According to PBEsol+D3(BJ), the neutral V_N defect in ordered In0.5Al0.5N in I-42d (supercell size: 32 atoms, reference: pure elements) (remark: doubtful: it includes the strain energy of another functional's geometry) has an E_form of 3.88 eV. At the DFT (PBE) level, a neutral N interstitial in Nb3CN2 in P-6m2 (24-atom cell, from the pure elements) shows an E_form of 2.32 eV. According to DFT (PBEsol), the neutral Al_Rh defect in B2 AlRh in Pm-3m (32-atom supercell, Rh-rich conditions) has an E_form of 4.98 eV. At the r2SCAN meta-GGA level, the neutral V_Pt defect in PtPdTe4 in P21/c (supercell size: 24 atoms, reference: pure elements) (remark: doubtful: it includes the strain energy of another functional's geometry) shows an E_form of 0.86 eV.